Computed values

Task: estimate the r²SCAN+rVV10 result for Fr₃KTe₂ [P4̄m2].
Answer: computed band gap 1.59 eV

Task: estimate the DFT-r2SCAN result for CdTeF₆ [R3̄].
Answer: me* in the ab plane 1.0 m₀ and electron effective mass along the c axis 0.71 m₀

Q: What does DFT-HSE06 give for MgHfCl6 [P-31c]?
A: The computed smallest direct band-gap energy Eg,dir is 5.49 eV, the computed band gap with SOC is 5.34 eV and the computed minimum vertical band gap in the presence of SOC is 5.43 eV.

Task: estimate the DFT-r2SCAN result for LiAlGeS4 [I-4].
Answer: m*_DOS (electrons) 0.78 m₀, Nc at 300 K 1.7e+19 per cm³, E_CB2 − E_CB1 1.05 eV, effective mass of holes 2.7 m₀, hole DOS mass mdh 8.8 m₀ and valence band effective density of states Nv at 300 K 6.6e+20 per cm³